Calculated properties

DFT-PBEsol run on Ta3Mo2 [I4/mmm], (110) surface, 4.5 Å film finished: WF = 4.62 eV
DFT (r2SCAN) run on Y3PdCu2 [P4/mmm], (101) surface, 9.8 Å film finished: WF = 3.47 eV
DFT (r2SCAN) run on Mg6Rh2Pt [P-3m1], Ni substituting for Rh, 1 in 8 finished: near-Fermi-level density of states (DOS, window half-width ≈ 0.4 eV) = 0.330 states/eV per atom
DFT (r2SCAN) run on CdMgS2 [Cm], (010) slab, 8.1 Å thick finished: VBM depth below vacuum = 6.56 eV
r2SCAN+SOC run on CuGeAsS [R3m] finished: near-Fermi-level density of states (DOS, window half-width ≈ 0.2 eV) = 0.050 states/eV per atom
SCAN+rVV10 run on K2N2O5 [P1], neutral potassium vacancy (6-fold site), 54-atom supercell, elemental reference states (remark: doubtful: it includes the strain energy of another functional's geometry) finished: defect formation energy = 4.70 eV
hybrid DFT (HSE06) run on Lu2TaNbO8 [C2] finished: cell volume per atom = 11.9 Å³ per atom
DFT-PBEsol run on Rh2Pt [P-3m1], neutral Pt vacancy, 27-atom cell finished: near-Fermi-level density of states (DOS, window half-width ≈ 0.4 eV) = 1.450 states/eV per atom
DFT-PBEsol run on Al2In4P3Sb3 [Cm] finished: cell volume per atom = 28.0 Å³ per atom
r2SCAN+rVV10 run on Cr23C6 [Fm-3m], gallium on the chromium site (4-fold site), site fraction 1/23 finished: substitution energy E_sub = 0.26 eV
HSE12 run on In3BiSe6 [P2_1/m], (010) slab, 6.2 Å thick finished: E_vac − E_CBM = 4.43 eV
vdW-DF-cx run on tantalum disulfide, arsenic on the sulfur site in a sheet, As doping level: 12.5% (remark: doubtful: the cells may differ in a second way, such as a distortion that only some of them made, so their differences needn't come from the stated change) finished: near-Fermi-level density of states (DOS, window half-width ≈ 0.4 eV) = 0.656 states/eV per atom